| formula | symmetry | case | theory | remark | result |
|---|---|---|---|---|---|
| orthorhombic W2B2C | Imm2, orthorhombic | - | N12 | - | formation enthalpy 0.14 eV/atom |
| CuAu-ordered CuAlSe2 | P-4m2 | Zn substituting for Cu, 1 in 8 | vdW-DF2 | doubtful: it includes the strain energy of another functional's geometry | energy of substitution 0.70 eV |
| monoclinic ScMnF5 | C2/c, monoclinic | - | DD-RSH-CAM | - | calculated max. energy gap near E_F 9.757 eV; calculated gap between the highest occupied and lowest unoccupied levels 9.757 eV; maximum local spin moment 4.475 Bohr magnetons |
| rhombohedral Nb2Mn3Pt | R-3m, rhombohedral | Pd(Pt) center, sublattice concentration 1/4 | DFT-PBEsol | - | DOS near E_F (about ±0.4 eV) 1.094 states/eV per atom |